Computed values

PBE0-D3(BJ)//ωB97X-D3(BJ) gives gas-phase CS2 fragmenting into CS and atomic sulfur (remark: not checked against measurements) a dissociation energy at 0 K of 4.93 eV.